{"compound": "amorphous In-Ga-Zn-O (In:Ga:Zn = 2:2:1)", "system": "O atom (bonded to 2 In and 1 Ga at 1.89 to 2.12 Å), sample 5, generated by quenching, no defect introduced", "method": "LAK on r²SCAN geometries", "remark": "such values missed their lab check; a learned potential made the glass", "quadrupole coupling C_Q of ¹⁷O [MHz]": 4.42}
{"compound": "amorphous In-Ga-Zn-O (In:Ga:Zn = 3:1:1)", "system": "O atom (bonded to 3 In and 1 Zn at 2.03 to 2.32 Å), sample 1, generated by quenching, no defect introduced", "method": "r2SCAN meta-GGA", "remark": "such values missed their lab check; a learned potential made the glass", "quadrupole coupling C_Q of ¹⁷O [MHz]": -2.32, "field-gradient asymmetry η": 0.27}
{"compound": "amorphous oxide of In and Ga in the atomic ratio 1:2", "system": "O atom (bonded to 1 In and 2 Ga; 3.31 Å from the defect) at interstitial H (charge +1; as a hydroxyl; nearest metals Ga at 2.5 Å, Ga at 2.6 Å, In at 2.7 Å, Ga at 2.7 Å and In at 2.9 Å)", "method": "LAK on r²SCAN geometries", "remark": "such values missed their lab check; a learned potential made the glass; includes a lasting rearrangement of the glass", "quadrupole coupling C_Q of ¹⁷O [MHz]": 5.05}
{"compound": "amorphous In-Ga-Zn-O (In:Ga:Zn = 2:1:1)", "system": "O atom (bonded to 2 In, 1 Ga and 1 Zn; 3.76 Å from the defect) at interstitial H (charge -1; as H on metal; nearest metals Ga at 1.6 Å, In at 2.1 Å, Ga at 2.9 Å, Ga at 3.3 Å and Ga at 3.7 Å)", "method": "r2SCAN meta-GGA", "remark": "such values missed their lab check; a learned potential made the glass; usually not the lowest form at this charge; includes a lasting rearrangement of the glass", "quadrupole coupling C_Q of ¹⁷O [MHz]": -2.02, "field-gradient asymmetry η": 0.66}